Simulation summary

Within PBEsol, TlTeS (P1) is found to have a hole eff. mass (directional harmonic avg.) of 0.156 m0, a Voigt–Reuss–Hill shear modulus of 11.97 GPa, a Young's modulus (Voigt–Reuss–Hill average) of 29.72 GPa, a Poisson's ratio (Voigt–Reuss–Hill average) of 0.241 and a longitudinal sound velocity vl (polycrystalline) of 2.237 km/s. Within PBEsol, KRb3Ag2Sb2 (Pm) (remark: doubtful) is found to have a hole eff. mass (directional harmonic avg.) of 2.068 m0.